DFT results

## 4H-SiC (P63mc), S on C's site next to interstitial H, 4H polytype, charge +1, Cs symmetry, atom: the defect's H, with 3 Si as neighbours
r2SCAN results
on-site force constant (stiffest axis, with all other atoms held): 17.1 eV/Å²
on-site force constant (middle axis, with all other atoms held): 7.29 eV/Å²
on-site force constant (softest axis, with all other atoms held): 6.16 eV/Å²
harmonic zero-point energy with H less that with D: 87 meV

## hydroxylated (-111) surface of monoclinic ZrO2 with 4.5 bridging OH groups per nm², N atom (in C4H13N2OZr; bonded to 2 C and Zr) of the adsorbed product of the step O-Zr(NMe2)3* + H2O → O-Zr(NMe2)2(OH)* + HNMe2 (earlier: Zr(NMe2)4 binds at O-H and loses NMe2 as HNMe2), at a coverage of 0.75/nm²
HSE06 ΔSCF on r2SCAN+rVV10 geometries results
remark: its lab check passed, but had no case like this; the product may have lower forms
core-level N 1s binding energy (from the vacuum level of the adsorbate-free surface, calibrated to one measured line): 402.40 eV

## tetragonal PbTiO3, substitutional Cr impurity at the Pb site (CrPb)
r2SCAN with HSE06 band edges results
remark: a further charge may be stable; this method missed its lab check
highest stable charge: 3 e
lowest stable charge: 0.00 e

## gas-phase ligand exchange MoH2Cp2 + Zn(C2H5)2 → MoH(C2H5)Cp2 + ZnH(C2H5)
PBE0-D3(BJ)//ωB97X-D3(BJ) results
remark: not checked against measurements; part of the path wasn't followed, so the barrier may be higher
transition-state enthalpy at 298 K (relative to the separated reactants, singlet path): 148.6 kJ/mol

## gas-phase reaction HCOOH → H2O + CO
optB88-vdW//PBE0-D3(BJ) results
remark: the same calculation in ωB97M-V missed its lab check on main-group barriers
activation enthalpy at 298 K (one step): 252.3 kJ/mol

## m-HfO2, substitutional Ni impurity at the Hf site (NiHf), charge +2, spin 1, about C1 symmetry, nucleus: O with 3 Hf at 2.06 to 2.12 Å, 4.67 Å from the atom with the most spin
r2SCAN on HSE06 geometries results
remark: a lower, rearranged state exists; in a test radical the isotropic part was over 25% off the all-electron value
isotropic ¹⁷O hyperfine coupling a: -8.99 MHz
axial ¹⁷O hyperfine coupling b (A∥ = a + 2b): -9.00 MHz

## HfCl4 adsorbed on hydroxylated wurtzite ZnO(0001), with 5.6 bridging OH per nm², coverage 0.92 per nm², intact
r2SCAN+rVV10 results
remark: the slab has an unscreened polarization field; a bond of the surface opens
shortest bond from adsorbate Cl to surface Zn: 2.42 Å
shortest bond from adsorbate Hf to surface O: 1.84 Å
largest change in Hf-Cl bond length on adsorption: 0.248 Å

## gas-phase dissociative ionization e⁻ + SiI(OMe) → Si(OMe)⁺ + I + 2 e⁻
B2GP-PLYP-D3(BJ)//ωB97X-D3(BJ) results
remark: not checked against measurements
thermochemical threshold energy at 0 K: 9.29 eV

## InGaZnO4 (amorphous, low density, 4.75 g/cm³), Ga atom (bonded to 4 O at 1.80 to 1.93 Å), melt-quench model no. 4, without defects
r2SCAN with semicore states results
remark: such values missed their lab check; a learned potential made the glass
quadrupole coupling C_Q of ⁷¹Ga: 19.9 MHz

## zinc-blende InP (F-43m), B on P's site, charge -2, no free-carrier scattering, 1e20 defects/cm³
HSE06 (partly with r2SCAN force constants) + T-matrix and Boltzmann transport results
remark: the same calculation in r2SCAN missed its lab check on dopants that give free carriers; the defect's scattering is probably a little low
mean phonon-defect scattering rate (0.5 THz): 0.0048 ns⁻¹
mean phonon-defect scattering rate (1 THz): 0.12 ns⁻¹
mean phonon-defect scattering rate (1.5 THz): 3.8 ns⁻¹
mean phonon-defect scattering rate (2 THz): 35 ns⁻¹
mean phonon-defect scattering rate (3 THz): 63 ns⁻¹

## non-crystalline SiO2 with 4.1 surface OH groups per square nanometer, (tert-butyl)phosphine adsorbed, 10 Pa gas pressure, 1.45 nm² cell
transition-state theory on r2SCAN+rVV10 results
remark: not checked against measurements; one patch of a glass that a learned potential made; the slab has a lower form
log10 of the equilibrium fractional coverage by the intact molecule, ignoring reactions (250 °C): -5.3

## one W atom on free-standing monolayer 1H-WSe2 with a vacancy of one W and three of its Se neighbours (cut from the upper face)
RPBE on r2SCAN+rVV10 geometries results
remark: the same calculation in r2SCAN+rVV10 missed its lab check
binding energy (at its deepest site, against the free atom, positive if bound): 8.25 eV
energy relative to the free atom (at the transition state for passing through): -6.68 eV
energy relative to an adatom on the pristine sheet (at its deepest site): -7.67 eV
energy relative to an adatom on the pristine sheet (at the transition state for passing through): -6.10 eV